{"formula": "Sr2Mg2Zn2Si3Ge", "sg": "C2", "case": "at the lattice parameters of Sr2Mg2Au2Si3Ge", "xc": "DFT (PBEsol)", "remark": "without LO-TO splitting", "highest phonon wavenumber at q = 0 (without LO–TO splitting) [cm⁻¹]": 374}